Calculated properties

Crystal & System & Method & Remark & Result \\
\hline
Sn on the W site at the (112)[1$\bar{1}$0] symmetric tilt grain boundary in C11b WSi$_2$ & 1 solute atom per 0.82 nm² & DFT-r2SCAN & not checked against measurements & min E$_{seg}$ vs. substitutional solute in bulk WSi$_2$ (E$_{seg}$ < 0: segregation favored) -2.56 eV \\
antipolar orthorhombic (Pbca) ZrO2 & clamped to the polar phase's (101) plane at -3% biaxial strain, in its own lowest orientation & r²SCAN+rVV10 & not checked against measurements & min(a$_{pc}$, b$_{pc}$, c$_{pc}$) 4.909 Å; pseudocubic lattice parameter b$_{pc}$, with a$_{pc}$ ≤ b$_{pc}$ ≤ c$_{pc}$ 5.066 Å; max(a$_{pc}$, b$_{pc}$, c$_{pc}$) 5.256 Å \\